Within rev-vdW-DF2//r2SCAN+rVV10, the reaction [C4H9O3P]H* + RuO4 → [C4H9O3P]ORuO2(OH)* at a full inhibitor layer of butylphosphonic acid (bound by BuPO3H2 + OH* → PC4H10O3* + H2O; 0.7 per nm²) on methylated amorphous SiO₂ as a model for SiOCH, with 2.8 Si–CH₃ nm⁻² and 1.4 OH nm⁻² (1.45 nm² cell) (remark: not checked against measurements; one patch of a glass that a learned potential made; the slab may have a lower form) is found to have a transition-state energy (relative to the separated reactants) of 0.65 eV, an activation barrier (from the adsorbed state) of 0.97 eV and a reaction energy (from the separated reactants to the adsorbed products) of -1.17 eV.